Calculated properties

| formula | symmetry | functional | result |
|---|---|---|---|
| NbVO5 | Cm, No. 8 | DFT-PBE | directionally averaged hole effective mass (harmonic mean) 2.039 m0 |
| LaBi3O8 | Cm, No. 8 | DFT-PBEsol | conduction-band effective mass 2.09 m0 |